| crystal | case | method | remark | result |
|---|---|---|---|---|
| the reaction CHNH2* → NH2* + CH* on Si-terminated C54-TiSi2(111) | - | r²SCAN+rVV10//rev-vdW-DF2 | the same calculation in rev-vdW-DF2 missed its lab check | ETS − EIS, with the adsorbed reactant as initial state 1.10 eV |
| t-zirconium oxide | palladium dopant on a zirconium site, chemical potentials referenced to the elemental phases | HSE06 | an unsure finite-size correction; a hybrid suits this metal reservoir poorly; not checked against measurements | charge-state +6 formation energy (EF at the VB maximum) 4.69 eV |